DFT results

crystal & symmetry & theory & result \\
\hline
CaIrAl & Pbcm & r2SCAN & C44 67.0 GPa; C55 35.0 GPa; C66 27.8 GPa \\
M'-type ytterbium tantalate & - & r2SCAN & C44 58.4 GPa; C55 75.9 GPa; C66 73.9 GPa; C15 17.8 GPa; C25 -7.5 GPa; C35 13.3 GPa \\
MgWO₃(TeO₃) & R3 & r²SCAN+rVV10 & C15 -6.8 GPa \\
TaNiS₅ & Cmcm & r²SCAN+rVV10 & C11 173 GPa; C12 14.7 GPa; C13 36.0 GPa; C22 38.2 GPa; C23 19.1 GPa; C33 178 GPa \\
Sr₂Ir₃O₉ & I23 & r2SCAN & C11 235 GPa; C12 35.7 GPa; C44 43.5 GPa \\
Ca2PdGa3 & Cm & r2SCAN & C44 40.3 GPa; C55 35.0 GPa; C66 40.6 GPa; C15 -3.9 GPa; C25 14.3 GPa; C35 -3.6 GPa \\
CaYPdAu & Amm2 & r2SCAN & C44 23.0 GPa; C55 33.3 GPa; C66 31.8 GPa \\
Cd(CH4N2S)2(SCN)2 & P-1 & r²SCAN+rVV10 & C44 11.0 GPa; C55 13.2 GPa; C66 12.8 GPa; C14 -0.9 GPa; C15 0.8 GPa; C16 -3.6 GPa \\
AuAsTe & P-1 & r²SCAN+rVV10 & C45 1.9 GPa; C46 0.3 GPa; C56 3.0 GPa \\
Ba3WO6 & C2/m & r2SCAN & C11 170 GPa; C12 53.1 GPa; C13 78.8 GPa; C22 147 GPa; C23 91.7 GPa; C33 149 GPa \\
C₂₆H₈F₂N₄S₄ & P1̄ & r²SCAN+rVV10 & C24 -1.4 GPa; C25 1.4 GPa; C26 0.4 GPa; C34 -11.3 GPa; C35 2.9 GPa; C36 -3.8 GPa \\
Ba₅Nb₂O₉(O₂) & C2/c & r2SCAN & C44 35.8 GPa; C55 39.6 GPa; C66 34.8 GPa; C15 14.4 GPa; C25 6.2 GPa; C35 -0.9 GPa \\
FeW(PO₄)₂ & P2₁/m & r²SCAN+U & C11 88.1 GPa; C12 23.5 GPa; C13 50.0 GPa; C22 156 GPa; C23 15.7 GPa; C33 101 GPa \\
Nb₄GaC₂N & P6̄m2 & r2SCAN & C11 400 GPa; C12 111 GPa; C13 155 GPa; C33 347 GPa; C44 136 GPa \\
BaNiMo2O8 & R-3 & r²SCAN+U & C15 4.8 GPa \\
Au2TeS & Cm & r²SCAN+rVV10 & C46 6.2 GPa \\
Pd₃CuZn₄ & P4/mmm & r2SCAN & C11 189 GPa; C12 127 GPa; C13 147 GPa; C33 164 GPa; C44 90.0 GPa; C66 74.5 GPa \\
CaCu₂Ga₅ & Immm & r2SCAN & C44 40.9 GPa; C55 31.9 GPa; C66 46.4 GPa \\
LiSbS2 & C2/c & r2SCAN & C46 -0.5 GPa \\
LaMn₂Al₁₀ & Cmcm & r2SCAN & C11 190 GPa; C12 32.4 GPa; C13 40.4 GPa; C22 196 GPa; C23 35.7 GPa; C33 169 GPa \\
Sc3Ru2Pt & P4/mmm & r2SCAN & C11 265 GPa; C12 96.2 GPa; C13 98.0 GPa; C33 269 GPa; C44 54.9 GPa; C66 59.4 GPa \\
orthorhombic BaCl2 & Pnma & r²SCAN+rVV10 & C11 50.0 GPa; C12 26.8 GPa; C13 25.0 GPa; C22 52.0 GPa; C23 29.9 GPa; C33 65.9 GPa \\
LiYSe₂ & R3̄m & r2SCAN & C11 100 GPa; C12 27.2 GPa; C13 20.1 GPa; C33 69.0 GPa; C44 18.9 GPa; C14 -3.5 GPa \\
SrPd₃Si₂ & Imma & r2SCAN & C11 234 GPa; C12 89.6 GPa; C13 101 GPa; C22 163 GPa; C23 81.2 GPa; C33 180 GPa \\
Co₃IrAl₄ & P4/mmm & r2SCAN & C11 331 GPa; C12 134 GPa; C13 124 GPa; C33 377 GPa; C44 149 GPa; C66 157 GPa \\
MnPt₃Sb₈ & R3̄ & r2SCAN & C11 167 GPa; C12 53.7 GPa; C13 68.0 GPa; C33 156 GPa; C44 64.6 GPa; C14 15.1 GPa \\
Pb₃ZrTi₂O₉ & Pmm2 & r2SCAN & C11 220 GPa; C12 90.5 GPa; C13 78.5 GPa; C22 233 GPa; C23 77.0 GPa; C33 70.4 GPa \\
C2H4CdIN5 & P21/c & r²SCAN+rVV10 & C46 -4.2 GPa \\
CaYNi2In4 & Amm2 & r2SCAN & C11 120 GPa; C12 71.3 GPa; C13 49.1 GPa; C22 128 GPa; C23 50.9 GPa; C33 107 GPa \\
Ba₂NdMoO₆ & P1̄ & r²SCAN+U & C24 -11.6 GPa; C25 2.9 GPa; C26 -25.6 GPa; C34 -2.1 GPa; C35 -6.5 GPa; C36 40.2 GPa \\
Sn₃BiAs₄ & Cmmm & r²SCAN+rVV10 & C44 26.7 GPa; C55 66.0 GPa; C66 27.2 GPa \\
Ba₃Ga₂Al₄ & C2/m & r2SCAN & C11 65.8 GPa; C12 17.7 GPa; C13 20.5 GPa; C22 84.0 GPa; C23 22.8 GPa; C33 75.3 GPa \\